First-principles data

Na2CdSnSe2S2 [C2] by DFT (r2SCAN) => mean interatomic distance between sulfur and its 4 nearest neighbouring atoms 2.635 Å, mean interatomic distance between selenium and its 4 nearest neighbouring atoms 2.738 Å
AgZn2AlS3O [Cm] by DFT (r2SCAN) => mean interatomic distance between sulfur and its 4 nearest neighbouring atoms 2.367 Å, mean interatomic distance between oxygen and its 4 nearest neighbouring atoms 2.056 Å
Mg$_2$ScWS$_3$O$_3$ [No. 1] by DFT (r2SCAN) => mean interatomic distance between sulfur and its 4 nearest neighbouring atoms 2.523 Å
AgCuCdSnSeS$_3$ [No. 1] by DFT (r2SCAN) => mean interatomic distance between sulfur and its 4 nearest neighbouring atoms 2.459 Å